Simulation summary

- orthorhombic TaMoAuAl₅ (space group Pmm2): PET-MAD-S 1.6 (machine-learned potential) ΔH_f -0.3 eV/atom
- cubic NaBa₄Ta₃O₁₂ (space group Im3̄m): HSE06 cell length a 8.276 angstrom, mass density 7.658 g/cm³, avg. NN distance r_NN 2.168 angstrom
- monoclinic Ba₂SrWO₆ (space group C2/m), +0.75% isotropic strain within the (010) plane: HSE06 V/N 16 Å^3/atom
- tetragonal Ba₄Mg₃Cd (space group P4/mmm): r2SCAN+SOC density of states within about 0.2 eV of the Fermi energy 0.789 states/eV per atom
- trigonal AgCu₃Al₆ (space group P3m1): PET-OMat-S (machine-learned potential) ΔH_f -0.1 eV/atom
- rhombohedral HfTiMoS₆ (space group R3): r2SCAN+rVV10 density of states within about 0.2 eV of the Fermi energy 0.316 states/eV per atom, spin polarisation of the electronic states near the Fermi level 97.28 %, largest atomic spin magnetic moment 1.401 μB
- monoclinic CoPt₃ (space group C2/m), ↑↑ spin arrangement: r2SCAN calculated electronic band gap 0.0 eV
- orthorhombic In₂Ga₂Te₃S (space group Cmcm): vdW-DF2 (remark: doubtful: it includes the strain energy of another functional's geometry) ΔH_f -0.4 eV/atom
- trigonal LaBiGeN₂O₂ (space group P3m1), using the LaLuGeN₂O₂ cell parameters: PBEsol avg. NN distance r_NN 2.034 angstrom, average Bi-site bond length (7 nearest neighbors) 2.410 angstrom
- rhombohedral Co₂AgSi₄ (space group R3̄m): LAK calculated electronic band gap 0.0 eV
- BaSeP2O8 (space group C2/m), -1.5% biaxial strain in the (001) plane: MACE-MPA-0 (machine-learned potential) V/N 14 Å^3/atom
- cubic TaNi (space group Pm3̄m): PBEsol V/N 14 Å^3/atom
- tetragonal ScAu₄As₂ (space group P4₂/mnm): MACE-MPA-0 (machine-learned potential) elastic modulus C11 50.53 GPa, elastic modulus C12 60.70 GPa, elastic modulus C13 55.66 GPa, elastic modulus C33 103.8 GPa, elastic modulus C44 0.75 GPa
- monoclinic C₆H₆N₂OS₂ (space group P2₁), at 1 gigapascals: DD-PBE0 calculated electronic band gap 3.6 eV
- TaWC2 (space group Imm2): MACE-MPA-0 (machine-learned potential) G_Hill 172.2 GPa, E_VRH 451.6 GPa, isotropic Poisson ratio (VRH) 0.311, longitudinal sound velocity v_l (polycrystalline) 6.505 km/s, transverse acoustic velocity v_T in polycrystalline form 3.405 km/s, θ_D^el 511.9 K
- Zn2GeVAs4 (space group I-42m): mBEEF (remark: not the ground state) density of states within about 0.2 eV of the Fermi energy 0.144 states/eV per atom, spin polarisation of the electronic states near the Fermi level 73.30 %, largest atomic spin magnetic moment 1.521 μB